Calculated properties

r2SCAN shifted to the HSE06 gap gives orthorhombic CeY2NpO8 (Pmmm, orthorhombic) a static refractive index n(0) of 2.46, a high-frequency dielectric constant of 6.03, a refractive index n (λ = 589 nm) of 3.09, a Δn (long-wavelength limit) of 0.338, an optical birefringence at 589 nm of 1.571 and a direct absorption edge (α = 1 μm⁻¹) of 2.20 eV.
r2SCAN+rVV10 shifted to the HSE06 gap gives Ba2PbTe3 (Immm) a static refractive index n(0) of 2.82, a high-frequency dielectric constant of 7.95, a refractive index n (λ = 589 nm) of 3.55, a Δn (long-wavelength limit) of 0.219, an optical birefringence at 589 nm of 1.193 and a direct absorption edge (α = 1 μm⁻¹) of 2.21 eV.
r2SCAN+rVV10 shifted to the HSE06 gap gives monoclinic C7H8KNO3 (P2_1/c, monoclinic) a static refractive index n(0) of 1.72, a high-frequency dielectric constant of 2.97, a refractive index n (λ = 589 nm) of 1.77, a Δn (long-wavelength limit) of 0.175, an optical birefringence at 589 nm of 0.198 and a Vd of 21.
r2SCAN+rVV10 shifted to the HSE06 gap predicts that chalcopyrite In0.5Ga0.5Sb has a static refractive index n(0) of 3.76, a high-frequency dielectric constant of 14.2, a refractive index n (λ = 589 nm) of 5.12, a Δn (long-wavelength limit) of 0.011, an optical birefringence at 589 nm of 0.247 and a direct absorption edge (α = 1 μm⁻¹) of 0.67 eV. In the lab, In0.5Ga0.5Sb (alloy, F-43m) shows an electronic permittivity of 14.9 (polycrystal, 300 K, infrared reflectivity).
r2SCAN+rVV10 shifted to the HSE06 gap gives monoclinic CsLiCaCl4 (P2_1/m, monoclinic) a static refractive index n(0) of 1.66, a high-frequency dielectric constant of 2.76, a refractive index n (λ = 589 nm) of 1.68, a Δn (long-wavelength limit) of 0.024, an optical birefringence at 589 nm of 0.025 and a Vd of 48.
r2SCAN shifted to the HSE06 gap predicts that orthorhombic LaAsS (Pnma, orthorhombic) has a static refractive index n(0) of 3.36, a high-frequency dielectric constant of 11.3, a refractive index n (λ = 589 nm) of 4.25, a Δn (long-wavelength limit) of 0.409, an optical birefringence at 589 nm of 2.176 and a direct absorption edge (α = 1 μm⁻¹) of 1.12 eV.
r2SCAN+U shifted to the HSE06 gap gives NaPbFeO4 (Pmc21) a static refractive index n(0) of 2.23, a high-frequency dielectric constant of 4.96, a refractive index n (λ = 589 nm) of 2.38, a Δn (long-wavelength limit) of 0.055, an optical birefringence at 589 nm of 0.063 and a direct absorption edge (α = 1 μm⁻¹) of 2.79 eV.
r2SCAN+rVV10 shifted to the HSE06 gap predicts that monoclinic C4H10N2S (P2_1/c, monoclinic) has a static refractive index n(0) of 1.71, a high-frequency dielectric constant of 2.93, a refractive index n (λ = 589 nm) of 1.74, a Δn (long-wavelength limit) of 0.124, an optical birefringence at 589 nm of 0.135 and a Vd of 31.
r2SCAN+U shifted to the HSE06 gap predicts that Mg14CoAlO16 (Pmmm) has a static refractive index n(0) of 1.75, a high-frequency dielectric constant of 3.06, a refractive index n (λ = 589 nm) of 1.77, a Δn (long-wavelength limit) of 0.009, an optical birefringence at 589 nm of 0.011 and a direct absorption edge (α = 1 μm⁻¹) of 5.29 eV.
r2SCAN+rVV10 shifted to the HSE06 gap gives monoclinic BaIn2PaBr8 (P2/m, monoclinic) a static refractive index n(0) of 1.91, a high-frequency dielectric constant of 3.65, a refractive index n (λ = 589 nm) of 1.96, a Δn (long-wavelength limit) of 0.106, an optical birefringence at 589 nm of 0.123 and a Vd of 24.
r2SCAN shifted to the HSE06 gap predicts that cubic ZnSi23 (Pm-3n, cubic) has a static refractive index n(0) of 3.52, a high-frequency dielectric constant of 12.4, a refractive index n (λ = 589 nm) of 3.99, a direct absorption edge (α = 1 μm⁻¹) of 1.18 eV, a calculated absorption threshold measured from the band-gap energy of 0.04 eV and a direct absorption edge (α = 10 μm⁻¹) of 1.68 eV.
r2SCAN shifted to the HSE06 gap predicts that La2CuScSe5 (Cmc21) has a static refractive index n(0) of 3.01, a high-frequency dielectric constant of 9.04, a refractive index n (λ = 589 nm) of 3.12, a Δn (long-wavelength limit) of 0.044, an optical birefringence at 589 nm of 0.266 and a direct absorption edge (α = 1 μm⁻¹) of 1.30 eV.
r2SCAN+U+rVV10 shifted to the HSE06 gap predicts that monoclinic TlFe2PdCl8 (C2/m, monoclinic) has a static refractive index n(0) of 2.16, a high-frequency dielectric constant of 4.68, a Δn (long-wavelength limit) of 0.335, an optical birefringence at 589 nm of 2.085, a direct absorption edge (α = 1 μm⁻¹) of 1.58 eV and a calculated absorption threshold measured from the band-gap energy of 0.02 eV.
r2SCAN+U shifted to the HSE06 gap gives orthorhombic ZnAlMoO4 (Cmcm, orthorhombic) a static refractive index n(0) of 2.00, a high-frequency dielectric constant of 4.01, a refractive index n (λ = 589 nm) of 2.05, a Δn (long-wavelength limit) of 0.075, an optical birefringence at 589 nm of 0.080 and a Vd of 27.
r2SCAN+rVV10 shifted to the HSE06 gap gives rhombohedral FrAmBr6 (R-3m, rhombohedral) a static refractive index n(0) of 2.51, a high-frequency dielectric constant of 6.28, a refractive index n (λ = 589 nm) of 2.09, a Δn (long-wavelength limit) of 0.075, an optical birefringence at 589 nm of 0.254 and a direct absorption edge (α = 1 μm⁻¹) of 0.93 eV.
r2SCAN shifted to the HSE06 gap predicts that monoclinic Rb2PuO3 (C2/m, monoclinic) has a static refractive index n(0) of 1.91, a high-frequency dielectric constant of 3.65, a refractive index n (λ = 589 nm) of 1.99, a Δn (long-wavelength limit) of 0.175, an optical birefringence at 589 nm of 0.257 and a Vd of 9.7.
r2SCAN shifted to the HSE06 gap predicts that orthorhombic RbOCN (Ima2, orthorhombic) has a static refractive index n(0) of 1.58, a high-frequency dielectric constant of 2.49, a refractive index n (λ = 589 nm) of 1.59, a Δn (long-wavelength limit) of 0.175, an optical birefringence at 589 nm of 0.185 and a Vd of 55.
r2SCAN shifted to the HSE06 gap predicts that half-Heusler LiAlGe has a static refractive index n(0) of 3.62, a high-frequency dielectric constant of 13.1, a refractive index n (λ = 589 nm) of 4.57, a direct absorption edge (α = 1 μm⁻¹) of 2.20 eV, a calculated absorption threshold measured from the band-gap energy of 1.78 eV and a direct absorption edge (α = 10 μm⁻¹) of 2.38 eV.
r2SCAN+rVV10 shifted to the HSE06 gap predicts that monoclinic YMnInTe3 (P2_1/m, monoclinic) has a static refractive index n(0) of 3.00, a high-frequency dielectric constant of 9.01, a refractive index n (λ = 589 nm) of 3.73, a Δn (long-wavelength limit) of 0.053, an optical birefringence at 589 nm of 0.099 and a direct absorption edge (α = 1 μm⁻¹) of 1.85 eV.
r2SCAN shifted to the HSE06 gap predicts that Cr2VSe4 (C2/m) has a static refractive index n(0) of 3.29, a high-frequency dielectric constant of 10.9, a refractive index n (λ = 589 nm) of 4.13, a Δn (long-wavelength limit) of 0.076, an optical birefringence at 589 nm of 0.597 and a direct absorption edge (α = 1 μm⁻¹) of 1.59 eV.
r2SCAN+rVV10 shifted to the HSE06 gap gives triclinic C11H10Cl4N2Pd (P-1, triclinic) a static refractive index n(0) of 1.88, a high-frequency dielectric constant of 3.52, a refractive index n (λ = 589 nm) of 1.94, a Δn (long-wavelength limit) of 0.469, an optical birefringence at 589 nm of 0.545 and a Vd of 17.
r2SCAN+rVV10 shifted to the HSE06 gap predicts that La4AuO4I3 (Amm2) has a static refractive index n(0) of 2.36, a high-frequency dielectric constant of 5.55, a refractive index n (λ = 589 nm) of 2.49, a Δn (long-wavelength limit) of 0.068, an optical birefringence at 589 nm of 0.080 and a Vd of 13.
r2SCAN shifted to the HSE06 gap gives monoclinic LaPd2F8 (C2/m, monoclinic) a static refractive index n(0) of 1.82, a high-frequency dielectric constant of 3.30, a refractive index n (λ = 589 nm) of 1.94, a Δn (long-wavelength limit) of 0.167, an optical birefringence at 589 nm of 0.362 and a direct absorption edge (α = 1 μm⁻¹) of 2.48 eV.
r2SCAN+U shifted to the HSE06 gap predicts that ZnMn11O16 (C222) has a static refractive index n(0) of 2.15, a high-frequency dielectric constant of 4.63, a refractive index n (λ = 589 nm) of 2.26, a Δn (long-wavelength limit) of 0.313, an optical birefringence at 589 nm of 0.347 and a Vd of 12.